Zr3Al in Pm-3m (r2SCAN structure) was studied in LAK + Boltzmann transport with a constant mean free path (remark: not checked against measurements), where its transverse Lorentz-force magnetoresistance Δρ/ρ (mean over three axes, B × MFP = 100 T nm) equals 1.4 %, its transverse Lorentz-force magnetoresistance Δρ/ρ (mean over three axes, B × MFP = 1000 T nm) equals 35 %, its ordinary (orbital) longitudinal magnetoresistance averaged over three axes at a field–mean-free-path product of 100 T nm equals 0.79 % and its ordinary (orbital) longitudinal magnetoresistance averaged over three axes at a field–mean-free-path product of 1000 T nm equals 12 %. Within HSE06 + Boltzmann transport with a constant mean free path, TiBe in Pm3̄m, no. 221 (relaxed using the r2SCAN functional) (remark: not checked against measurements; it may really have a gap in this method) is found to have a transverse Lorentz-force magnetoresistance Δρ/ρ (mean over three axes, B × MFP = 100 T nm) of 1.8 %, a transverse Lorentz-force magnetoresistance Δρ/ρ (mean over three axes, B × MFP = 1000 T nm) of 90 %, an ordinary (orbital) longitudinal magnetoresistance averaged over three axes at a field–mean-free-path product of 100 T nm of 1.1 % and an ordinary (orbital) longitudinal magnetoresistance averaged over three axes at a field–mean-free-path product of 1000 T nm of 25 %. CaGaGe in P6₃/mmc, no. 194 (relaxed using the r2SCAN functional) was studied in r2SCAN + Boltzmann transport with a constant mean free path (remark: not checked against measurements), where its transverse Lorentz-force magnetoresistance Δρ/ρ (mean over three axes, B × MFP = 100 T nm) equals 1.1 %, its transverse Lorentz-force magnetoresistance Δρ/ρ (mean over three axes, B × MFP = 1000 T nm) equals 45 %, its ordinary (orbital) longitudinal magnetoresistance averaged over three axes at a field–mean-free-path product of 100 T nm equals 0.36 % and its ordinary (orbital) longitudinal magnetoresistance averaged over three axes at a field–mean-free-path product of 1000 T nm equals 12 %. Lu₂Ni₂In in P4/mbm, no. 127 (relaxed using the r2SCAN functional) was studied in r2SCAN with spin–orbit coupling + Boltzmann transport with a constant mean free path (remark: not checked against measurements), where its transverse Lorentz-force magnetoresistance Δρ/ρ (mean over three axes, B × MFP = 100 T nm) equals 3.0 %, its transverse Lorentz-force magnetoresistance Δρ/ρ (mean over three axes, B × MFP = 1000 T nm) equals 70 %, its ordinary (orbital) longitudinal magnetoresistance averaged over three axes at a field–mean-free-path product of 100 T nm equals 0.70 % and its ordinary (orbital) longitudinal magnetoresistance averaged over three axes at a field–mean-free-path product of 1000 T nm equals 10 %. YGe₃ in Cmcm, no. 63 (r2SCAN-relaxed structure, c < a < b) was studied in HSE06 + Boltzmann transport with a constant mean free path (remark: not checked against measurements), where its transverse Lorentz-force magnetoresistance Δρ/ρ (mean over three axes, B × MFP = 100 T nm) equals 3.2 %, its transverse Lorentz-force magnetoresistance Δρ/ρ (mean over three axes, B × MFP = 1000 T nm) equals 62 %, its ordinary (orbital) longitudinal magnetoresistance averaged over three axes at a field–mean-free-path product of 100 T nm equals 1.7 % and its ordinary (orbital) longitudinal magnetoresistance averaged over three axes at a field–mean-free-path product of 1000 T nm equals 30 %. HfGa₂ in I4₁/amd, no. 141 (relaxed using the r2SCAN functional) was studied in r2SCAN with spin–orbit coupling + Boltzmann transport with a constant mean free path (remark: not checked against measurements), where its transverse Lorentz-force magnetoresistance Δρ/ρ (mean over three axes, B × MFP = 100 T nm) equals 2.5 %, its transverse Lorentz-force magnetoresistance Δρ/ρ (mean over three axes, B × MFP = 1000 T nm) equals 55 %, its ordinary (orbital) longitudinal magnetoresistance averaged over three axes at a field–mean-free-path product of 100 T nm equals 1.1 % and its ordinary (orbital) longitudinal magnetoresistance averaged over three axes at a field–mean-free-path product of 1000 T nm equals 23 %. CsCl-type LiPb (relaxed using the r2SCAN functional) was studied in PBEsol + Boltzmann transport with a constant mean free path (remark: not checked against measurements; the lattice has imaginary phonons at 295 K in one or more functionals), where its transverse Lorentz-force magnetoresistance Δρ/ρ (mean over three axes, B × MFP = 100 T nm) equals 1.9 %, its transverse Lorentz-force magnetoresistance Δρ/ρ (mean over three axes, B × MFP = 1000 T nm) equals 35 %, its ordinary (orbital) longitudinal magnetoresistance averaged over three axes at a field–mean-free-path product of 100 T nm equals 0.59 % and its ordinary (orbital) longitudinal magnetoresistance averaged over three axes at a field–mean-free-path product of 1000 T nm equals 10 %. Within PBEsol + Boltzmann transport with a constant mean free path, Ca₅Hg₃ in I4/mcm, no. 140 (relaxed using the r2SCAN functional) (remark: not checked against measurements) is found to have a transverse Lorentz-force magnetoresistance Δρ/ρ (mean over three axes, B × MFP = 100 T nm) of 8.3 %, a transverse Lorentz-force magnetoresistance Δρ/ρ (mean over three axes, B × MFP = 1000 T nm) of 120 %, an ordinary (orbital) longitudinal magnetoresistance averaged over three axes at a field–mean-free-path product of 100 T nm of 3.9 % and an ordinary (orbital) longitudinal magnetoresistance averaged over three axes at a field–mean-free-path product of 1000 T nm of 39 %.